Calculated properties

According to HSE06+D3(BJ), a sheet of Zr2TiSe3Te3 [Cm] (2 layers) has a near-Fermi-level density of states (DOS, window half-width ≈ 0.2 eV) of 0.116 states/eV per atom.
At the TPSSh level, ordered Ru₂Si₂.₂₅Ge₀.₇₅ [C2] (remark: doubtful: it includes the strain energy of another functional's geometry) shows a ΔH_mix relative to Ru₂Ge₃ (P-4c2) and Ru₂Si₃ (P-4c2) of 20.13 meV/atom.
According to DFT-HSE06, K2NaI3 [Immm] has a volume of 41.7 Å3/atom.
At the rVV10 level, a nickel dopant on a chromium site in CrGaSe₃ [Cc] (1/6 substitution) shows an energy of substitution of 1.17 eV.
At the DFT-r2SCAN level, Ti₂S₃ [P-31c] shows a near-Fermi-level density of states (DOS, window half-width ≈ 0.4 eV) of 0.551 states/eV per atom.
At the DFT-HSE06 level, neutral antisite palladium on the phosphorus sublattice in MgPd₃P [P-1] (30 atoms per supercell, pure elements as reference) (remark: doubtful: it includes the strain energy of another functional's geometry) shows an E_f of 1.82 eV.
According to PET-OMAD-S (machine-learned potential), a silver dopant on a copper site in Pt₅Cu₂Ga [Pbam] (1/8 substitution) has an energy of substitution of 0.70 eV.
At the mBEEF level, the (100) facet of Y₂NBi [P4/nmm] (11.3-Å-thick slab) (remark: doubtful) shows a work function of 3.37 eV.
At the DFT-PBEsol level, AgZn2AlSe4 [I-42m] shows an elastic modulus C13 of 54.19 GPa, an elastic modulus C33 of 82.12 GPa, an elastic modulus C44 of 32.02 GPa, a Voigt-Reuss-Hill Poisson ratio ν_VRH of 0.336, an isotropic aggregate V_P of 4.276 km/s and a S-wave velocity of the polycrystalline material of 2.127 km/s.
At the r2SCAN+SOC level, a silver dopant on a manganese site in CsCl-type MnPd (dopant: Ag, 25%) (remark: not the ground state) shows a near-Fermi-level density of states (DOS, window half-width ≈ 0.4 eV) of 0.349 states/eV per atom, a total magnetic moment per cell of 14.21 Bohr magnetons, a maximum atom-resolved spin moment of 4.230 Bohr magnetons and a largest absolute orbital contribution to an atom's magnetic moment of 0.020 Bohr magnetons.
At the DFT (LDA) level, Au₂ZnGa₂ [P-3m1] shows a near-Fermi-level density of states (DOS, window half-width ≈ 0.2 eV) of 0.291 states/eV per atom.
According to DFT (LDA), neutral antisite selenium on the sulfur sublattice (site 5 of 5) in MgZn₅S₅Se [P3m1] (48 atoms per supercell, pure elements as reference) (remark: doubtful: it includes the strain energy of another functional's geometry) has an E_f of 0.37 eV.
At the DFT-r2SCAN level, Sr₂CaCu₃O₆ [C2/m] shows an incompressibility of 127 GPa.
According to DFT-PBEsol, MnCo₂Ge [P4/mmm] has a spin polarization near E_F of 48.22 %, a Voigt–Reuss–Hill shear modulus of 93.53 GPa, a VRH Young's modulus of 245.9 GPa, an elastic modulus C11 of 360.1 GPa, an elastic modulus C12 of 107.3 GPa and an elastic modulus C13 of 193.9 GPa.
At the DFT (LDA) level, the (110) facet of CuAl₄ [I4/mmm] (4.0-Å-thick slab) shows a γ_surf of 1.29 J/m^2.
According to r2SCAN-L, a neutral carbon vacancy defect (site 3 of 3) in ordered Hf₀.₈₇₅Ti₀.₁₂₅C [C2/m] (32 atoms per supercell, pure elements as reference) (remark: doubtful: it includes the strain energy of another functional's geometry) has an E_f of 1.75 eV.